Calculated properties

monoclinic CaInO<sub>2</sub>Cl [C2/m, monoclinic], neutral indium vacancy, 30-atom host supercell, chemical potentials taken from the elemental phases
functional: r²SCAN+rVV10
formation energy: 9.02 eV